Computed values

r²SCAN with HSE06 band edges run on monoclinic InSbO4 (space group P2_1/c, monoclinic), substitutional nitrogen on the oxygen site, 4e site (0.36, 0.71, 0.67) (remark: further charges may be stable) finished: number of unpaired electrons per defect of charge 0 = 1, number of unpaired electrons per defect of charge -1 = 0.00